Simulation summary

crystal & space group & theory & result \\
\hline
PuTlRb2Cl6 & P2_1/c, No. 14 & r²SCAN+U & average Rb Bader charge 0.88 e; average Tl Bader charge 0.76 e; average Pu Bader charge 2.06 e; average Cl Bader charge -0.76 e \\
VTaS4 & P2/m, No. 10 & r²SCAN+rVV10 & average Ta Bader charge 2.13 e; average V Bader charge 1.54 e; average S Bader charge -0.92 e \\
CoSrGe2 & Cmcm, No. 63 & DFT (r2SCAN) & average Sr Bader charge 1.36 e; average Co Bader charge -0.33 e; average Ge Bader charge -0.51 e \\
SrYbCN2Cl2 & Cm, No. 8 & DFT (r2SCAN) & average Sr Bader charge 1.62 e; average Yb Bader charge 1.64 e; average C Bader charge 1.72 e; average N Bader charge -1.66 e; average Cl Bader charge -0.83 e \\
AuPd6La2B & C2/m, No. 12 & DFT (r2SCAN) & average La Bader charge 1.64 e; average Pd Bader charge -0.47 e; average Au Bader charge -0.71 e; average B Bader charge 0.24 e \\
SrLiKBr4 & P2_1/m, No. 11 & r²SCAN+rVV10 & average K Bader charge 0.86 e; average Li Bader charge 0.88 e; average Sr Bader charge 1.60 e; average Br Bader charge -0.84 e \\
ZnSc6P2 & P-62m, No. 189 & DFT (r2SCAN) & average Sc Bader charge 1.23 e; average Zn Bader charge -2.79 e; average P Bader charge -2.28 e \\
C11H16Ag4I4N4 & P2/c, No. 13 & r²SCAN+rVV10 & average Ag Bader charge 0.36 e; average C Bader charge 0.40 e; average N Bader charge -1.31 e; average H Bader charge 0.06 e; average I Bader charge -0.38 e \\
Zn2Pd8Mn & C2/m, No. 12 & DFT (r2SCAN) & average Mn Bader charge 0.97 e; average Pd Bader charge -0.26 e; average Zn Bader charge 0.54 e \\
LaCeAl2O6 & R32 & r²SCAN+U & average La Bader charge 2.15 e; average Ce Bader charge 2.14 e; average Al Bader charge 2.59 e; average O Bader charge -1.58 e \\
Y3AgGeS7 & P63 & DFT (r2SCAN) & average Ag Bader charge 0.23 e; average Y Bader charge 2.05 e; average Ge Bader charge 1.43 e; average S Bader charge -1.12 e \\
Co2SrSi2 & Cmcm, No. 63 & DFT (r2SCAN) & average Sr Bader charge 1.41 e; average Co Bader charge -0.70 e; average Si Bader charge 0.00 e \\